Calculated properties

Q: What does ωB97X-D3(BJ) give for gaseous CoCl(NH2)⁺ (quintet, cation of: amidochlorocobalt) (remark: a ground state's spin is unsure)?
A: The Hirshfeld charge of the cobalt atom is 0.73 e, the Hirshfeld charge of the chlorine atom is -0.06 e, the q_Hirshfeld(NH2 ligand) is 0.33 e, the unpaired spin population on cobalt from Hirshfeld analysis is 2.87, the unpaired spin population on chlorine from Hirshfeld analysis is 0.28 and the Hirshfeld spin population of the amido group is 0.85.

Q: What does ωB97X-D3(BJ) give for gaseous CoBr(CO) (name: bromo(carbonyl)cobalt)?
A: The Hirshfeld charge of the cobalt atom is 0.28 e, the Hirshfeld charge of the bromine atom is -0.33 e, the carbonyl ligand Hirshfeld charge q(CO) is 0.04 e, the unpaired spin population on cobalt from Hirshfeld analysis is 2.06, the unpaired spin population on bromine from Hirshfeld analysis is 0.01 and the unpaired spin population on the carbon monoxide ligand from Hirshfeld analysis is -0.07.

Task: estimate the ωB97X-D3(BJ) result for gaseous CoBr2 (name: cobalt dibromide).
Answer: Hirshfeld charge of the cobalt atom 0.39 e, charge on each bromine atom by Hirshfeld partitioning -0.19 e, unpaired spin population on cobalt from Hirshfeld analysis 2.67 and per-atom Br Hirshfeld spin population 0.16

Task: estimate the ωB97X-D3(BJ) result for gaseous Co(CO)2(NO)(PH3) (name: dicarbonyl(nitrosyl)(phosphine)cobalt).
Answer: Hirshfeld charge of the cobalt atom -0.04 e, q_Hirshfeld per CO ligand -0.02 e, Hirshfeld charge on the nitrosyl ligand -0.14 e and Hirshfeld fragment charge q(phosphine) 0.21 e